LaIr2GaGe (space group P4/nmm) by PBEsol -> volume 18.4 Å³ per atom
Ba2SeTe (space group R-3m) by HSE06 -> volume 40.0 Å³ per atom
RbK₄CuSb₂ (space group R-3m) by r2SCAN -> volume 36.4 Å³ per atom
Sn3CuAg2 (space group R-3c) by HSEsol -> volume 21.0 Å³ per atom